Calculated properties

Task: estimate the HSE06 + a hydrogenic model with r²SCAN's band mass result for a scandium-for-magnesium substitution (Sc(Mg)) in cubic ordered Mg0.125Zn0.875Se (space group No. 216) (alloy with an ordered atomic arrangement) (remark: less sure for a partly filled d or f shell; the host's gap may be too narrow; this method missed its lab check).
Answer: (1+/0) CTL above the VBM 2.47 eV and (1+/0) CTL below the CBM 0.02 eV

Task: estimate the DD-PBE0 on HSE06 geometries result for the nitrogen–nitrogen complex (N(O)–N(O)) in rutile tin(IV) oxide (space group No. 136) (charge -1, spin 1/2, about Cs symmetry, nucleus: Sn with 1 N at 2.02 Å and 5 O at 2.08 to 2.10 Å, 4.18 Å from the atom with the most spin, mean of 2 alike).
Answer: ∫(ρ↑ − ρ↓) dV over the atom's Voronoi cell 0.000 electrons

Q: What does PBE0-D3(BJ)/SMD//B3LYP-D4 give for the aqueous cleavage of the Si-C bond of SiF3-CH=CH2 (a cluster model of a low-k film, as made or after a plasma) by water (pure water, 3 explicit water molecules added, via the associative pathway) (remark: this method missed its lab check)?
A: The Gibbs free energy of the product complex relative to the separated reactants at 25 °C is -66.2 kJ/mol.

Task: estimate the harmonic transition-state theory on r²SCAN+rVV10//rev-vdW-DF2 result for the reaction HCl* → Cl* + H* on Al/Ir-terminated IrAl(110) precovered with 7.8 Cl per nm² (1.02 nm² cell) (remark: the same calculation in rev-vdW-DF2 missed its lab check on clean surfaces' barriers; the layer rearranges into a higher form than its reference, and a lower one may exist; the barrier may be too high, as the path starts above the reactants' lowest state).
Answer: log10 of the reverse rate constant in s⁻¹ at 300 °C, per site at unit coverages 5.2

Q: What does rev-vdW-DF2 give for the dissociation of adsorbed HCOOH into adsorbed COOH and H on Ir(211) with 1.6 preadsorbed Cp ligands per nm² (1.82 nm² of surface per periodic cell)?
A: The length of the breaking C-H bond in the transition state is 1.18 angstrom, the rigid-slab imaginary frequency at the first-order saddle point, given as a positive number is 296 cm-1, the net Bader charge of the adsorbate at the transition state is -0.36 e and the ZPE correction to the forward barrier is -0.07 eV.

Task: estimate the PBEsol result for an isolated Mn adatom at the A-type step (square microfacet) of Ru(0001).
Answer: first-neighbor distance to Ru at the foot of the step 2.47 angstrom, net Bader charge at the bottom of the step 0.50 e and magnitude of the Hirshfeld spin moment at the step's foot 3.63 μB

Task: estimate the RPBE//rev-vdW-DF2 result for SiClI* → SiCl* + I* on Co/Si-terminated CoSi2(110).
Answer: activation barrier relative to the adsorbed reactant 0.20 eV

Task: estimate the RPBE//rev-vdW-DF2 result for an adlayer of Cp on Si/Ti-terminated C54-TiSi2(131) (axes a < b < c) (1.84 nm² cell) (remark: not checked against measurements).
Answer: integral formation energy per adsorbate at 0.5 nm⁻², CH4(g)/H2(g) references 5.39 eV, integral formation energy per adsorbate at 1.1 nm⁻², CH4(g)/H2(g) references 5.40 eV, integral formation energy per adsorbate at 1.6 nm⁻², CH4(g)/H2(g) references 5.51 eV, integral formation energy per adsorbate at 2.2 nm⁻², CH4(g)/H2(g) references 5.75 eV, integral formation energy per adsorbate at 2.7 nm⁻², CH4(g)/H2(g) references 6.10 eV and integral formation energy per adsorbate at 3.3 nm⁻², CH4(g)/H2(g) references 6.35 eV

Q: What does r2SCAN give for an O atom (bonded to 3 In and 2 Zn; 3.52 Å from the defect) at interstitial H (charge +1; as a hydroxyl; nearest metals Zn at 2.5 Å, Zn at 2.5 Å, Zn at 2.5 Å, In at 2.7 Å and In at 2.8 Å) in amorphous ternary oxide containing indium and zinc in a mole ratio of 1 to 1 (remark: not checked against measurements; a learned potential made the glass; includes a lasting rearrangement of the glass; without the cell's charged background, about 0.2 eV higher per unit of positive charge; with the core hole its sign may differ)?
A: The initial-state O 1s core-level binding energy shift relative to the O average in the defect-free film is -0.06 eV and the O 1s binding energy shift in the initial-state approximation, relative to the same atom without the defect is -0.06 eV.

Task: estimate the transition-state theory with Eckart tunneling on r²SCAN-D4//ωB97X-D3(BJ) result for the gas-phase protolysis Rh(MeCp)(chd) + HBr → Rh(chd)Br + MeCpH (MeCpH: 1-methylcyclopentadiene, chd: 1,3-cyclohexadiene) (remark: the same calculation in ωB97M-V missed its lab check on rates; a lower saddle may exist).
Answer: log₁₀ of the second-order rate constant (cm³ molecule⁻¹ s⁻¹) in the infinite-pressure limit at 100 °C -20.2, log₁₀ of the second-order rate constant (cm³ molecule⁻¹ s⁻¹) in the infinite-pressure limit at 200 °C -18.9, log₁₀ of the second-order rate constant (cm³ molecule⁻¹ s⁻¹) in the infinite-pressure limit at 300 °C -18.0 and log₁₀ of the second-order rate constant (cm³ molecule⁻¹ s⁻¹) in the infinite-pressure limit at 400 °C -17.4

Q: What does PBEsol give for an isolated Ti adatom at the A-type step (square microfacet) of Pt(111)?
A: The adsorption energy difference between the foot of the step and the terrace (step minus terrace, negative if the step is favored) is -1.203 eV.

Task: estimate the r²SCAN+rVV10 result for the reaction Ge-O-H* + ZrCl4 → Ge-O-ZrCl3* + HCl (next cycle's ligand exchange; following O-H* + GeCl4 → O-GeCl3* + HCl and then O-GeCl3* + H2O → O-GeCl2(OH)* + HCl and then O-GeCl2(OH)* + H2O → O-GeCl(OH)2* + HCl and then O-GeCl(OH)2* + H2O → O-Ge(OH)3* + HCl; the grafted Ge is bonded to one O of the surface) on hydroxylated α-cristobalite SiO2(101) (single silanols, 4.9 OH/nm²) (calculated in a cell of 1.63 square nanometers).
Answer: TS bond length of the new H-Cl bond 1.40 angstrom, TS bond length of the new Zr-O bond 2.08 angstrom, TS bond length of the scissile O-H bond 1.50 angstrom, TS bond length of the scissile Zr-Cl bond 2.72 angstrom and lower bound on the magnitude of the unstable-mode frequency at the transition state 398 cm-1